First-principles data

crystal; symmetry; case; functional; remark; result
TeO3; R-3c; -1.5% biaxial strain in the (11-20) plane; GW (G0W0 from HSE06); -; theoretical lowest direct band-gap energy E_dir 4.170 eV
trigonal Ir2Ni; P-3m1, #164; -; PBEsol+SOC; -; DOS near E_F (about ±0.2 eV) 1.340 states/eV per atom
monoclinic KAsF4; C2, #5; +1.5% biaxial (001) strain at constant perpendicular cell length; r2SCAN+D3(BJ)-ATM; -; "wavenumber of the lowest-lying optical phonon at the Brillouin zone centre (negative if imaginary) 89.83 cm⁻¹; ε_∞ (isotropic average) 2.128; n_∞ (orientational average) 1.459"
triclinic In2AgLiSeS3; P1, #1; -; HSE12s; -; theoretical band gap 2.35 eV
cubic AlCuRhTi; F-43m, #216; -; DFT (PBEsol); -; bulk modulus K 179 GPa
TiTaMnNi; F-43m; -0.5% biaxial strain in the (001) plane; hybrid DFT (HSE06); -; wavenumber of the lowest-lying optical phonon at the Brillouin zone centre (negative if imaginary) 161.2 cm⁻¹
tetragonal CuKCl2; I-42d, #122; (001) biaxial strain, ε = +0.75%; MS1; -; "total energy per atom referenced to zero strain 0.266 meV/atom; average in-plane stress (tensile positive) 0.381 GPa"
tetragonal ZnLi2Ba3; P4/mmm, #123; -; PET-OMAD-S (machine-learned potential); -; "c44 10.24 GPa; VRH Poisson's ratio 0.209; aggregate compressional wave velocity V_P 2.624 km s⁻¹; aggregate shear-wave velocity V_S 1.592 km s⁻¹; Debye temperature (elastic) 157.1 K"
tetragonal CuNiZr4; I422, #97; -; DFT (r2SCAN); -; E_f -0.21 eV per atom
monoclinic SnSe; P2_1/m, #11; at 1.5 GPa; DFT (LDA); without LO-TO splitting; maximum zone-center phonon frequency (no LO-TO splitting) 175 cm⁻¹
rhombohedral MgB; R-3m, #166; -; r2SCAN-L; -; theoretical band gap 0.00 eV
SrZn4Pd; P-6m2; -; DFT (PBEsol); -; "DOS near E_F (about ±0.4 eV) 0.487 states/eV per atom; Hill-averaged shear modulus G_H 28.95 GPa; Young's modulus (Voigt–Reuss–Hill average) 77.15 GPa; highest zone-center phonon frequency of the computed cell 210.5 cm⁻¹; ΔH_mix relative to SrZn5 (P6/mmm) and SrPd5 (P6/mmm) -118.1 meV/atom; VRH Poisson's ratio 0.332"
trigonal Y2Se3; P-3m1, #164; -; DFT (LDA); -; "wavenumber of the lowest-lying optical phonon at the Brillouin zone centre (negative if imaginary) 78.96 cm⁻¹; ε_∞ (isotropic average) 9.266; n_∞ (orientational average) 3.044"
Ga2AlBSb4; R3m; -; DFT (PBEsol); -; E_f 0.12 eV per atom
monoclinic Ga5P3As2; Cm, #8; -; GFN1-xTB (tight binding); -; Debye temperature (elastic) 337.0 K
orthorhombic Al3RhIr2; Cmmm, #65; (001) biaxial strain, ε = +1%; PBEsol+DMFT; -; "maximum dynamically screened moment of a d shell in the paramagnetic state 0.074 μ_B; largest instantaneous d-shell magnetic moment 1.120 μ_B; ratio of the quasiparticle effective mass to the band mass 1.054"
KScSSe; P3m1; -; hybrid DFT (HSE06); -; theoretical band gap 2.80 eV
trigonal RuMn2C6N6; P-31m, #162; -; hybrid DFT (HSE06); not the ground state; theoretical band gap 4.43 eV
tetragonal AgHI2; I4/mcm, #140; -; SevenNet-0 (machine-learned potential); -; V/N 27.9 Å³ per atom
trigonal ZrRb2Cl6; P-3m1, #164; -; CAM-B3LYP; -; theoretical band gap 7.95 eV
tetragonal MnRb2GeS4; I-42m, #121; -; hybrid DFT (HSE06); -; theoretical band gap 3.29 eV
rhombohedral BaB2GeO6; R-3, #148; -1.5% uniaxial strain parallel to [0001]; DFT (r2SCAN); without LO-TO splitting; maximum zone-center phonon frequency (no LO-TO splitting) 1240 cm⁻¹
LiAgAl2Se3Te; P1; -; DFT (r2SCAN); -; theoretical band gap 2.43 eV
tetragonal InAg2MgBa; I-4m2, #119; -; hybrid DFT (HSE06); -; V/N 27.2 Å³ per atom
FeTaF6; Fm-3m; -; WC; -; net spin moment 0.38 μ_B/atom
Ba2CuAgO8; P1; -; DFT (r2SCAN); doubtful: two programs disagree under PBEsol; direction-averaged hole mass m_h (harmonic mean) 2.779 m₀
monoclinic V3Ti2C4; C2/m, #12; at 4 GPa; DFT (PBEsol); -; V/N 9.9 Å³ per atom
orthorhombic Cu3PS4; Pmn2_1, #31; (010) biaxial strain, ε = -1.5%; DFT (r2SCAN); -; static ε_r 9.9
trigonal Zr2S2SeTe; P3m1, #156; (0001) biaxial strain, ε = +1%; r2SCAN+D3(BJ); -; V/N 25.7 Å³ per atom
InAlWO6; P-31c; +3% biaxial strain in the (0001) plane, other dimensions held; LC-ωPBE; doubtful: the run may have ended in a false, metastable or unconverged electronic or spin state; theoretical lowest direct band-gap energy E_dir 9.925 eV
tetragonal SnIn2ZnN4; I-4, #82; -; r2SCAN+D3(BJ); -; V/N 14.4 Å³ per atom
tetragonal SnHgCuAgTe4; I-4, #82; at 6 GPa; DFT (PBEsol); without LO-TO splitting; maximum zone-center phonon frequency (no LO-TO splitting) 220 cm⁻¹